Simulation summary

compound  system  method  remark  result
the reaction Si2Cl6* → SiCl2SiCl3* + Cl* on Si-terminated CoSi2(111) precovered with 2.7 Co per nm²  1.12 nm² cell  r²SCAN+rVV10//rev-vdW-DF2  the same calculation in rev-vdW-DF2 missed its lab check on clean surfaces' barriers; may include the slab's own magnetism; DFT didn't follow the whole path; the saddle is mainly another motion than the bond's breaking  energy barrier for the surface reaction from the adsorbed initial state 0.07 eV; transition-state energy referenced to the vapour-phase reactant -0.78 eV
elementary step CHOH* + * → COH* + H* on Mo(321)  -  rev-vdW-DF2  this method missed its lab check  energy barrier for the surface reaction from the adsorbed initial state 0.34 eV
cleavage of bromine from surface-bound WBr4, with WBr3 and Br both staying adsorbed, on tetragonal WSi2(112) terminated by silicon  -  optB88-vdW//rev-vdW-DF2  the same calculation in rev-vdW-DF2 missed its lab check; the surface itself rearranges; the saddle has no imaginary mode on a rigid slab; the saddle is mainly another motion than the bond's breaking; further bonds break past the saddle  energy barrier for the surface reaction from the adsorbed initial state 0.04 eV
the reaction cyclo[CH2CH2CH2CHCH2CH2CHCH]* → cod* + H* on Rh(211)  cod: 1,5-cyclooctadiene  RPBE//rev-vdW-DF2  -  energy barrier for the surface reaction from the adsorbed initial state 0.18 eV
elementary step CCHCHO* + * → CCHCO* + H* on Ru(0001)  -  optB88-vdW//rev-vdW-DF2  the same calculation in rev-vdW-DF2 missed its lab check  energy barrier for the surface reaction from the adsorbed initial state 0.50 eV
the reaction Al(C2H5)F* → Al(C2H5)* + F* on Al/Co-terminated CoAl(110)  -  r²SCAN+rVV10//rev-vdW-DF2  the same calculation in rev-vdW-DF2 missed its lab check; the slab's lower magnetic state isn't used  energy barrier for the surface reaction from the adsorbed initial state 0.54 eV
the reaction CH3CH2CH2CH2* → CH3CH2CH2CH* + H* on Al/Sc-terminated Al3Sc(111)  -  rev-vdW-DF2  this method missed its lab check  energy barrier for the surface reaction from the adsorbed initial state 0.91 eV
Mo(OH)_ads → Mo_ads + OH_ads step on the Si-terminated Mo5Si3(110) surface  -  optB88-vdW//rev-vdW-DF2  the same calculation in rev-vdW-DF2 missed its lab check; an earlier saddle may be higher  energy barrier for the surface reaction from the adsorbed initial state 0.92 eV
the reaction Co(CH2CHCH)(CO)3* → Co(CO)3* + CH2CHCH* on Co(0001)  -  optB88-vdW//rev-vdW-DF2  the same calculation in rev-vdW-DF2 missed its lab check; the saddle is mainly another motion than the bond's breaking  energy barrier for the surface reaction from the adsorbed initial state 0.22 eV
TiSi2(131) surface step SiBrI2(ad) → SiI2(ad) + Br(ad) (Strukturbericht C54, Si/Ti-terminated, cell edges a < b < c)  -  optB88-vdW//rev-vdW-DF2  the same calculation in rev-vdW-DF2 missed its lab check  energy barrier for the surface reaction from the adsorbed initial state 0.13 eV
Al(N(CH3)2)I(ad) dissociation to AlI(ad) + N(CH3)2(ad) over Al3Ti(110) with Al termination  -  RPBE//rev-vdW-DF2  -  energy barrier for the surface reaction from the adsorbed initial state 0.93 eV
the reaction Zn(C2H5)(acac)* → Zn(acac)* + C2H5* on Ir(111)  acac: acetylacetonate  optB88-vdW//rev-vdW-DF2  the same calculation in rev-vdW-DF2 missed its lab check  energy barrier for the surface reaction from the adsorbed initial state 0.03 eV; transition-state energy referenced to the vapour-phase reactant -2.48 eV
decomposition of adsorbed MoOCl2 to adsorbed MoOCl and adsorbed Cl on the silicon-terminated (10-11) face of hexagonal MoSi2  -  optB88-vdW//rev-vdW-DF2  the same calculation in rev-vdW-DF2 missed its lab check  energy barrier for the surface reaction from the adsorbed initial state 0.94 eV
the reaction Ti(N(CH3)2)2(NH2)Cl2* → Ti(N(CH3)2)2(NH)Cl2* + H* on N/Ti-terminated TiN(100)  -  r²SCAN+rVV10//rev-vdW-DF2  the same calculation in rev-vdW-DF2 missed its lab check  energy barrier for the surface reaction from the adsorbed initial state 1.19 eV
elementary step CF3C(O)2CHC(O)O* + * → CF3C(O)2CHCO* + O* on Cu(111)  -  r²SCAN+rVV10//rev-vdW-DF2  the same calculation in rev-vdW-DF2 missed its lab check  energy barrier for the surface reaction from the adsorbed initial state 0.91 eV
decomposition of adsorbed CH3CH2CH2 to adsorbed CH3CH2CH and adsorbed H on the nitrogen-terminated (10-11) face of ε-TaN  -  r²SCAN+rVV10//rev-vdW-DF2  the same calculation in rev-vdW-DF2 missed its lab check  energy barrier for the surface reaction from the adsorbed initial state 0.87 eV
reaction SiH2Cl2* → SiH2Cl* + Cl* on Co/Si-terminated CoSi(100) precovered with 8.5 Cl per nm²  in-plane cell area 1.17 nm²  r²SCAN+rVV10//rev-vdW-DF2  the same calculation in rev-vdW-DF2 missed its lab check on clean surfaces' barriers; the surface itself rearranges; it may split as it lands; the layer rearranges into a higher form than its reference, and a lower one may exist; the slab's lower magnetic state isn't used  energy barrier for the surface reaction from the adsorbed initial state 2.52 eV
Al(CH3)2(ads) → Al(CH3)(ads) + CH3(ads) on mixed-terminated (Al/Ni) NiAl(110)  -  optB88-vdW//rev-vdW-DF2  the same calculation in rev-vdW-DF2 missed its lab check  energy barrier for the surface reaction from the adsorbed initial state 0.45 eV
the reaction CH2CH* → CH2* + CH* on Al-terminated θ-CuAl2(001)  -  rev-vdW-DF2  this method missed its lab check  energy barrier for the surface reaction from the adsorbed initial state 1.60 eV
reaction SiN(C(CH3)(NCH3))(CH3)* → Me-amd* + Si* on Si-terminated NiSi2(111)  Me-amd: N,N'-dimethylacetamidinate  r²SCAN+rVV10//rev-vdW-DF2  the same calculation in rev-vdW-DF2 missed its lab check  energy barrier for the surface reaction from the adsorbed initial state 0.83 eV
Al(CH3O)(CH3)* → Al(CH3)* + CH3O* on Al-terminated Al3Ta(110)  -  RPBE//rev-vdW-DF2  -  energy barrier for the surface reaction from the adsorbed initial state 0.79 eV
scission of SiCl3F* into SiCl2F* and Cl* on the (011) face of PtSi terminated by Si (axes b < a < c)  -  optB88-vdW//rev-vdW-DF2  the same calculation in rev-vdW-DF2 missed its lab check  energy barrier for the surface reaction from the adsorbed initial state 0.44 eV; transition-state energy referenced to the vapour-phase reactant -0.05 eV
H loss from adsorbed MoH2 to give MoH* and H* on β-Mo2N(001) with Mo/N termination  -  rev-vdW-DF2  this method missed its lab check  energy barrier for the surface reaction from the adsorbed initial state 0.70 eV
I loss from SiICH3* to give SiCH3* and I* on the Si-terminated (210) facet of TiSi (axis convention b < c < a)  -  rev-vdW-DF2  this method missed its lab check  energy barrier for the surface reaction from the adsorbed initial state 0.17 eV